Q: What does VASP (HSE06 single points, Freysoldt) give for defect complex of a threefold-coordinated vacancy with adjacent tantalum and strontium impurities in HfO$_2$ at Δμ(O) = −1 eV?
A: The depth of the first electron is 1.76 eV, the relaxation energy of the first electron is 1.38 eV, the correlation energy U is 0.308 eV and the binding energy is 2.29 eV.